[PBEsol on HSE06 geometries] beta-Ga2O3 (space group C2/m), Re on Ga's site, charge +1, spin 3/2, on the Ga site with 6 O at a mean 2.00 Å, about Cs symmetry, nucleus: Ga with 4 O at 1.82 to 1.89 Å, 3.37 Å from the atom with the most spin (remark: the isotropic part lacks core polarization): isotropic ⁶⁹Ga hyperfine coupling a = 21.4 MHz, axial ⁶⁹Ga hyperfine coupling b (A∥ = a + 2b) = 1.17 MHz
[PBEsol on HSE06 geometries] SiO2 on polar-face GaN, N vacancy (charge 0; spin moment 1 μB; 1.3 Å into the GaN from the interface at the Ga face (0001) of GaN; nearest its centre are O at 0.2 Å, Ga at 2.0 Å and Ga at 2.0 Å) in a stack (remark: atoms' shifts narrowly missed their lab check; one small model of the interface; atoms move off their sites): initial-state N 1s binding-energy shift caused by the defect (one atom 3.3 Å from the defect's centre, the higher in value of 2 sorts there) = 0.15 eV, initial-state Ga 2p binding-energy shift caused by the defect (one atom 3.6 Å from the defect's centre) = -0.35 eV
[RPBE at r2SCAN's lattice] silicon, Au_{Si}-Li_{i}, defect charge -2, point group C3v: bond length Li-Au (at the defect, 64-site cell, one k-point) = 2.428 Å
[r2SCAN] Cu(111)/Si-terminated 3C-SiC(111) coincidence interface containing Pt, 1 solute per 0.72 nm², 13:9 surface unit cell match, twist angle 13.9°, SiC strain -1.4% and -1.4% (remark: not checked against measurements; an idealized interface, with no sites tried inside the SiC): segregation energy from a substitutional site in bulk Cu (negative if bound) (most stable site) = -0.50 eV
[HSE06] SiO2/Si(001) (model 3), Si dangling bond (backed by three Si, a centre of the Pb family) near the interface, 0.9 Å into the Si from interface 1, total charge 0, reaction: Si-H + NH3 → Si-NH2 + H2 (remark: one path at one site in one model; not checked against measurements): forward barrier = 1.30 eV, reverse barrier = 1.06 eV, reaction energy (final less initial state) = 0.24 eV
[r2SCAN] Cl diffusion along the Σ17 (410)[001] symmetric tilt grain boundary in fcc Cu (remark: this method missed its lab check): migration barrier of the pair of substitutional Cl and a vacancy on Cu sites (along [001]) = 1.26 eV, migration barrier of the pair of substitutional Cl and a vacancy on Cu sites (along [1-40]) = 1.81 eV, migration barrier of the Cl interstitial or interstitialcy (along [1-40]) = 1.28 eV
[RPBE on r2SCAN geometries] bare W(100) slab, one impact of a neutral 25 eV He atom, normal incidence, aim line 1.45 Å off one topmost W and 1.70 Å off a second topmost W, 0 K, frame of greatest force on the projectile (remark: not checked against measurements; one trajectory, not a mean): potential energy (relative to the slab at rest and the projectile far away) = 19.81 eV
[HSE06] layer of (100)-oriented o-Hf0.5Zr0.5O2 with an amorphous SiO2 underlayer, Zr atom (bonded to 6 O at 2.10 to 2.30 Å and 1 Cl at 2.42 Å; bonded to the added Cl; 1.7 Å into the orthorhombic Hf0.5Zr0.5O2 from the interface) at an O vacancy with added Cl (charge 0; spin moment 1 μB; 0.6 Å into the orthorhombic Hf0.5Zr0.5O2 from the interface) in a stack (remark: one small model of the interface; the alloy is an ordered stand-in): intrinsic-atomic-orbital (IAO) charge of Zr (ground state) = 1.21 e
[PBEsol ΔSCF on r2SCAN+rVV10 geometries] hydroxylated (0001) surface of α-Al2O3 with OH coverages of 5.1 nm⁻² (terminal) and 5.1 nm⁻² (bridging), Zr atom (in C9H17N2Zr; bonded to 2 N and 5 C, and to O of the surface) of the adsorbed product of the step O-H* + ZrCp(NMe2)3 → O-Zr(C5H5)(NMe2)2* + HNMe2, adsorption density 0.73 nm⁻² (remark: its lab check passed, but had no case like this; its calibration, in a metal, may not carry over; the product may have lower forms; less sure for a transition metal in a compound): core-level Zr 3d5/2 binding energy (from the vacuum level of the adsorbate-free surface, calibrated to one measured line) = 186.53 eV
[r2SCAN] VN (space group P-6m2), Bi migration by the vacancy mechanism, on V's site, paired with a vacancy of V (remark: this method missed its lab check; a structure wasn't relaxed in its final electronic state): activation energy of diffusion at a fixed vacancy concentration = 1.87 eV
[harmonic transition-state theory on rev-vdW-DF2] NH3* + Cl* → NH2* + HCl* on Si/Ti-terminated C54-type TiSi2(131) (a < b < c setting) (remark: this method missed its lab check on barriers; freeing the products takes more than this barrier; a reactant or product has no intact minimum): log10 of the forward rate constant in s⁻¹ (200 °C, per site at unit coverages) = -10.0, log10 of the forward rate constant in s⁻¹ (300 °C, per site at unit coverages) = -6.2, log10 of the forward rate constant in s⁻¹ (400 °C, per site at unit coverages) = -3.5
[r2SCAN] zinc-blende AlAs (space group F-43m), interstitial Ru, in the lowest form on its migration path (remark: not checked against measurements): relaxation volume (charge 0) = 6.2 Å³
[r2SCAN+rVV10] Ge(100)-(2×1) + 1 Cl per dimer atom + 3.1 O/nm², removal of one surface atom as GeCl(g), periodic surface cell, 1.28 nm² in area (remark: not checked against measurements; a rebuilt layer, which a real surface needn't reach; an upper bound): removal energy (at the easiest site found, with any ligands taken from the surface) = 4.27 eV
[HSE06] baddeleyite-type hafnia, Y_{Hf}-V_{O}, O sublattice position coordinated by 3 Hf atoms, mean separation 2.08 Å, total spin magnetization 0 μB (charge state -1), 1 μB (charge state -2) (remark: the pair isn't bound at some charges; such energies were too low in their lab check): vertical photoionization energy (electron release from charge -2) = 0.94 eV
[HSE06] 4H-SiC (space group P63mc), Be on Si's site next to Cl on C's site, 4H polytype, charge 0, spin 1/2, on the hexagonal site of C and the quasi-cubic site of Si, about C1 symmetry, nucleus: Si with 4 C at 1.88 to 1.89 Å and 1 Si at 2.63 Å, 2.63 Å from the atom with the most spin: net spin on the atom (in its Voronoi cell) = 0.058 electrons, net s spin on the atom (in its PAW sphere) = 0.004 electrons, net p spin on the atom (in its PAW sphere) = 0.003 electrons, net d spin on the atom (in its PAW sphere) = 0.014 electrons
[HSE06 on r2SCAN geometries] amorphous In-Zn oxide (In:Zn = 1:3), O atom (bonded to 1 In and 3 Zn at 1.94 to 2.10 Å), defect-free, quenched sample 5 (remark: such values missed their lab check; a learned potential made the glass): quadrupole coupling C_Q of ¹⁷O = 1.26 MHz